Computed values

Crystal & Symmetry & Functional & Result \\
\hline
orthorhombic Y-Fe-Ag compound Y$_5$FeAg$_2$ & Pbam & r²SCAN & calculated band gap 0.00 eV \\
monoclinic CsV$_3$O(PO$_4$)(P$_2$O$_7$)$_2$ & Cm & r2SCAN+U & heat of formation -2.51 eV atom⁻¹ \\
Ra2BiFeO6 & Fm-3m & r2SCAN+U & heat of formation -2.09 eV atom⁻¹ \\
orthorhombic Sr-Y-Mg compound SrY$_5$Mg$_6$ & Immm & r²SCAN & heat of formation -0.07 eV atom⁻¹ \\
tetragonal Ta-Ni-Ir compound Ta$_2$NiIr & I4/mmm & r²SCAN & Ta 5d partial density of states at the Fermi level per eV per Ta atom 0.78; Ni 3d partial density of states at the Fermi level per eV per Ni atom 0.32; Ir 5d partial density of states at the Fermi level per eV per Ir atom 0.36 \\
monoclinic Sc-Pd-Al compound ScPd$_2$Al$_2$ & C2/m & r²SCAN & mean Sc Bader volume 11.1 Å³; mean Pd Bader volume 25.7 Å³; mean Al Bader volume 10.7 Å³ \\
tetragonal BaZr$_2$As$_2$O & P4/mmm & r²SCAN & V$_{zz}$(Ba) -0.02 ×10²¹ V/m²; V$_{zz}$(Zr) 14.2 ×10²¹ V/m²; η$_Q$(Zr) 0.27; magnitude of e²qQ/h at the Zr site 60.6 MHz; highest zero-field quadrupole resonance frequency of the Zr nuclei 17.9 MHz; V$_{zz}$(As) -2.39 ×10²¹ V/m² \\
tetragonal Cs-Sr-Bi compound CsSrBi & P4/nmm & r2SCAN+rVV10 & electron band mass 0.20 m0 \\
monoclinic BaAg(SeO$_3$)$_2$ & C2/c & r²SCAN & magnetic transition temperature from mean-field theory (MFT) 112 K; asymptotic Curie temperature -114 K; bandwidth of the spin-wave dispersion 58 meV; maximum magnon velocity v$_{max}$ 48 km/s \\
cubic Hf-Ru-Ir-Al compound HfRuIrAl & F$\bar{4}$3m & r²SCAN & hafnium 5d occupation number per atom 2.9; mean energy of the filled hafnium 5d states measured from the valence band edge -3.69 eV; ruthenium 4d occupation number per atom 7.5; mean energy of the filled ruthenium 4d states measured from the valence band edge -2.78 eV; iridium 5d occupation number per atom 8.0; mean energy of the filled iridium 5d states measured from the valence band edge -3.73 eV \\
monoclinic potassium zinc tin phosphide K$_2$Zn$_3$SnP$_4$ & Cm & r²SCAN & electron effective mass along the b axis 0.11 m0; conduction-band effective mass at 2° from the c axis 0.14 m0; effective mass of electrons at an angle of 2° to the normal of the (100) plane 2.1 m0 \\
tetragonal yttrium silver fluoride YAgF$_4$ & I4$_1$/amd & r²SCAN & m$_n$* parallel to the (001) plane 0.55 m0; electron effective mass along c 0.64 m0 \\
KScSn2Br8 & P2/m & r2SCAN+rVV10 & hole effective mass at 12° from the normal to the ab plane 0.61 m0; hole band mass in a direction inclined at 12° to [100] 2.0 m0; b-axis hole effective mass 5.0 m0 \\
Zr4RhIr2 & R-3m & r²SCAN & interband contribution to ε$_2$ at 3 eV 13; interband contribution to ε$_2$ at 5 eV 14 \\
FeCl3 & P312 & r2SCAN+U+rVV10 & B$_0$ 20 GPa \\
orthorhombic Sr-Ni-Cu-Al compound Sr$_2$NiCuAl$_4$ & Amm2 & r²SCAN & CIE 1976 lightness 72; CIE 1976 a* coordinate 0.00; b* coordinate in CIELAB colour space -2; CIELAB chroma 2 \\